Task: estimate the PBEsol on HSE06 geometries result for substitutional Cu on the Si site in 3C-carborundum [F-43m] (3C polytype, charge -1, spin 1, about C3v symmetry, nucleus: C with 4 Si at 1.87 to 1.90 Å, 4.8 Å from the atom with the most spin, mean of 3 alike).
Answer: isotropic ¹³C hyperfine coupling a 1.92 MHz, axial ¹³C hyperfine coupling b (A∥ = a + 2b) 1.22 MHz and net spin on the atom (in its Voronoi cell) 0.020 electrons